{"formula": "the gas-phase dissociative electron attachment e⁻ + ZrOCl2 → ZrCl2 + O⁻", "xc": "r2SCAN-D4//ωB97X-D3(BJ)", "remark": "not checked against measurements", "thermochemical threshold E_th(0 K) [eV]": 6.07}
{"formula": "monoclinic HfO2", "case": "substitutional Ti impurity at the Hf site, N↑ − N↓ equivalent to 0 μB at q = 0 and 1 μB at q = -1", "xc": "DD-r2SCAN", "remark": "the host also self-traps holes; such barriers missed their lab check, and real ones can be far lower", "Marcus barrier height for hole trapping at the defect with charge -1 [eV]": 2.08}
{"formula": "NO on amorphous Al2O3 with 7.2 OH/nm²", "case": "associative (non-dissociative) adsorption at 0.90 nm⁻²", "xc": "r2SCAN+rVV10", "remark": "one small patch, and a learned potential made the glass; the surface is metastable, as it has a lower form", "adsorption-induced deformation energy of the surface [eV]": 0.06, "distortion energy of the adsorbate, E_dist,ads [eV]": 0.00, "interaction energy of the strained adsorbate and surface in the distortion/interaction analysis [eV]": -0.46, "change in nonlocal dispersion energy on adsorption [eV]": -0.12, "ΔZPVE upon adsorption [eV]": 0.04, "highest adsorbate harmonic frequency [1/cm]": 1963}
{"formula": "diamond cubic Si", "sg": "Fd-3m", "case": "Te–vacancy pair, N↑ − N↓ equivalent to 1 μB at q = +1 and 2 μB at q = 0", "xc": "HISS", "remark": "the spin is unsure; such values missed their lab check", "photon energy of vertical emission on electron capture at charge +1, if radiative [eV]": 0.45, "vertical optical transition energy for electron ionization at q = 0 [eV]": 0.87, "vertical PL energy, valence band hole captured by the defect at q = 0 [eV]": 0.55, "E_opt (vertical), hole photoionization to the valence band from charge +1 [eV]": 0.97}
{"formula": "an adlayer of SiH3 on Co/Si-terminated CoSi2(110)", "case": "1.21 nm² cell", "xc": "RPBE//rev-vdW-DF2", "remark": "not checked against measurements", "mean formation energy per adsorbate at 6.6 per nm², against SiH4(g) and H2(g) [eV]": -0.15, "mean formation energy per adsorbate at 7.4 per nm², against SiH4(g) and H2(g) [eV]": 0.06, "mean formation energy per adsorbate at 8.2 per nm², against SiH4(g) and H2(g) [eV]": 0.21, "mean formation energy per adsorbate at 9.9 per nm², against SiH4(g) and H2(g) [eV]": 0.58}
{"formula": "Rh3Te4", "sg": "C2/m", "case": "r2SCAN-optimized geometry with lattice parameters b < c < a", "xc": "LAK + Boltzmann transport with a constant mean free path", "remark": "the same calculation in r2SCAN missed its lab check", "apparent charge-carrier density from the modulus of the mean Hall constant at 295 K [×10²² cm⁻³]": 1.82, "μ_Hall/ℓ (T = 295 K, MFP ℓ in nm) [cm²/Vs]": 1.60}
{"formula": "uncovered (0001) face of cobalt", "case": "S atom (in C2H5S; bonded to C, and to 3 Co of the surface) of the adsorbed product of the step EtSH → SEt* + H* (EtSH dissociates at a bond to H), adsorbed at an areal density of 1.19/nm²", "xc": "PBEsol ΔSCF on r2SCAN+rVV10 geometries", "remark": "not checked against measurements; the product may have lower forms", "core-level S 2p3/2 binding-energy shift (relative to S bonded to H and C in gaseous EtSH, after adding the adsorbate-free surface's work function) [eV]": -1.83}
{"formula": "amorphous TiO2 film surface with an areal OH density of 4.1/nm²", "case": "reaction O-H* + Hf(NMe2)4 → O-Hf(NMe2)3* + HNMe2 (Hf(NMe2)4 = tetrakis(dimethylamido)hafnium) at a full inhibitor layer of trimethoxy(propyl)silane (bound by Si(nPr)(OMe)3 + H* → SiC5H13O2* + CH4O; 2.0 per nm²), 1.46 nm² supercell", "xc": "r2SCAN+rVV10", "remark": "not checked against measurements; from a constrained structure, not a true saddle; one patch of a glass that a learned potential made; other bonds change too; the top may be a constrained point on the way into the layer", "energy of the transition state with respect to the separated reactants [eV]": -0.19, "reaction barrier from the adsorbed state [eV]": 0.70, "TS energy on the inhibited surface relative to that on the uninhibited surface, each at its best site [eV]": 1.99}
{"formula": "a free-standing (001) film of 6 cation layers cut from polar orthorhombic (Pca21) Hf0.5Zr0.5O2", "case": "polar axis c, Hf and Zr in alternate planes, with 1 × (O replaced by NH) on each face per 26 Å² cell, faces named by its polarization as cut", "xc": "r2SCAN+rVV10", "remark": "not checked against measurements; the film left that phase as it relaxed, and what it became depends on the search", "avg. cation Bader charge, cation layer no. 1 from positive polar face [e]": 2.55, "avg. cation Bader charge, cation layer no. 2 from positive polar face [e]": 2.66, "avg. cation Bader charge, cation layer no. 3 from positive polar face [e]": 2.66, "avg. cation Bader charge, cation layer no. 4 from positive polar face [e]": 2.66, "avg. cation Bader charge, cation layer no. 5 from positive polar face [e]": 2.66, "avg. cation Bader charge, cation layer no. 6 from positive polar face [e]": 2.56}
{"formula": "InFCl + H channel of gas-phase InHFCl dissociation", "xc": "PBE0-D3(BJ)//ωB97X-D3(BJ)", "remark": "not checked against measurements", "bond dissociation energy (BDE) at 0 K [eV]": 2.74}
{"formula": "MnP-type RhSi", "xc": "optB88-vdW//rev-vdW-DF2 in VASP", "formation energy per atom [eV/atom]": -0.7, "expt.": "RhSi (P213): formation enthalpy = -122.17 kJ/mol"}
{"formula": "ZrCo2Si2", "sg": "I4/mmm", "case": "no grain boundaries, completely diffuse surface scattering, orientation average", "xc": "r2SCAN + spin-orbit coupling + a Boltzmann size-effect model", "remark": "not checked against measurements; its bulk resistivity comes from a calculation that missed its lab check", "resistivity of a 5 nm wide square wire at 295 K [micro-ohm cm]": 43.1, "resistivity of a 10 nm wide square wire at 295 K [micro-ohm cm]": 28.5, "resistivity of a 20 nm wide square wire at 295 K [micro-ohm cm]": 21.1, "resistivity of a 50 nm wide square wire at 295 K [micro-ohm cm]": 16.7}